Computed values

GeV$_2$S$_4$(110) (space group Fd-3m, #227) / r2SCAN meta-GGA / surface formation energy: 0.67 J m-2
tetragonal BaCuCdAlSe4(001) surface (space group I-4) / r²SCAN+rVV10 / surface formation energy: 0.53 J m-2
rock-salt lead(II) selenide(210) (space group Fm-3m, #225) / r²SCAN+rVV10 / surface formation energy: 0.45 J m-2
PtGaAl(11-20) (space group R-3m, #166) / r2SCAN meta-GGA / surface formation energy: 1.31 J m-2
monoclinic Ca2TiReO6(010) slab (space group P2_1/c, no. 14) / r2SCAN meta-GGA / surface formation energy: 1.48 J m-2
Pb$_3$Fe$_4$O$_9$(0001) (space group R-3, #148) / r²SCAN+U / surface formation energy: 0.91 J m-2
orthorhombic zinc silicon nitride(320) / r2SCAN meta-GGA (remark: may be polar) / surface formation energy: 2.36 J m-2
ordered SnTe$_{0.5}$S$_{0.5}$(11-23) (space group R-3m, #166) / r²SCAN+rVV10 (remark: perhaps lowered by a distortion) / surface formation energy: 0.34 J m-2